First-principles data

## (11-20)-oriented trigonal SrGa2Si2 surface (#164), 6.3 Å slab
DFT (LDA) results
remark: doubtful: it includes the strain energy of another functional's geometry
surface energy: 0.91 J/m^2

## (010)-oriented monoclinic VMoAs4 surface (#8), 6.5 Å slab
DFT-r2SCAN results
calculated bandgap: 0.00 eV

## (100)-oriented monoclinic InGaS2 surface (#11), 12.7 Å slab
TASK results
ionisation energy: 5.41 eV

## (11-20)-oriented trigonal NiCu5 surface (#164), 6.3 Å slab
DFT-HSE06 results
magnetic moment: 0.14 μB per atom

## CrNi6Sb (P4/mmm), Mn substituting for Ni (next to 2 Cr, 8 Ni and 2 Sb), 1 in 24
PBEsol+DMFT results
max. long-lived d moment (PM state): 3.237 μ_B
maximum short-time (τ = 0) d-shell moment: 3.461 μ_B

## TiAuAl, (11-20) film, thickness ≈ 11 Å, In substituted for the outermost Al
DFT-r2SCAN results
calculated bandgap: 0.00 eV

## (110)-oriented bcc elemental iron surface (#229), 5.9 Å slab
PBEsol+SOC results
density of states within about 0.2 eV of the Fermi energy: 1.181 states/eV per atom
highest spin magnetic moment among all atomic sites: 2.532 μ_B
magnitude of the largest atomic orbital magnetic moment: 0.052 μ_B

## orthorhombic cesium lead tribromide
DFT-HSE06 results
calculated bandgap: 3.74 eV

## monoclinic Ga3AlN2As2 (#6), neutral Al_As (next to 4 Ga), 32-atom host supercell
rMS-RPBEl results
density of states within about 0.4 eV of the Fermi energy: 0.099 states/eV per atom

## Fe3Si (Fm-3m)
PBEsol+DMFT results
max. long-lived d moment (PM state): 2.303 μ_B
maximum short-time (τ = 0) d-shell moment: 2.580 μ_B

## FeBiSbF8 (Cm)
PET-OMat-S (machine-learned potential) results
enthalpy of mixing ΔH_mix from the C2/m end members FeBi2F8 and FeSb2F8: 9.239 meV atom⁻¹

## tetragonal KAg2SbSe4 (#121), neutral V_Se, 32-atom host supercell
CAM-B3LYP results
calculated energy separation between the highest filled and lowest empty states: 3.571 eV

## CrSi (P4/nmm), neutral Si vacancy, 32-atom cell
DFT-r2SCAN results
mean outward NN displacement Δr around the defect: -0.025 Å
maximum host-atom displacement: 0.181 Å

## (110)-oriented cubic ZnGaBi surface (#216), 18.6 Å slab
rev-vdW-DF2 results
remark: doubtful: it includes the strain energy of another functional's geometry
surface energy: 0.47 J/m^2

## orthorhombic Ti2NbSi6 (#21), neutral V_Si (14-fold site), 36-atom host supercell
DFT-r2SCAN results
density of states within about 0.4 eV of the Fermi energy: 0.391 states/eV per atom

## TaNbCN (P3m1), neutral C vacancy (site 3 of 3), 48-atom cell, from the pure elements
DFT-r2SCAN results
E_f: 1.28 eV

## rhombohedral Ga3NP2 (#146), Se_P (site 2 of 2), 1 in every 8 substituted
DFT-HSE06 results
calculated energy separation between the highest filled and lowest empty states: 0.000 eV

## La5Ti2O12 (C2/m)
DFT-HSE06 results
density of states within about 0.4 eV of the Fermi energy: 0.591 states/eV per atom

## tetragonal YbNi2P2 (#139)
DFT-r2SCAN results
calculated bandgap: 0.00 eV

## Na2H4AlO4Cl (P4/nmm), neutral Al-on-Na antisite, 48-atom cell
DD-r2SCANH results
remark: doubtful: the cell's symmetry or starting geometry may have kept it from a lower structure
calculated maximum bandgap in the neighbourhood of the Fermi energy: 6.857 eV
calculated energy separation between the highest filled and lowest empty states: 0.000 eV

## (010)-oriented orthorhombic SrPtCuAl5 surface (#44), 7.3 Å slab
DFT-HSE06 results
work function: 3.87 eV

## Zr3Te2Se (Cmcm)
DFT-r2SCAN results
average distance d_avg from Se to the 6 nearest atoms: 2.801 Å

## Mg2Rh4SnGe (P4/mmm), neutral Ge-on-Mg antisite (14-fold site), 32-atom cell, from the pure elements
MACE-MPA-0 (machine-learned potential) results
E_f: 1.04 eV

## CsRb2Cr3Se6 (Cm)
DFT (LDA) results
ΔH_f: -0.77 eV/atom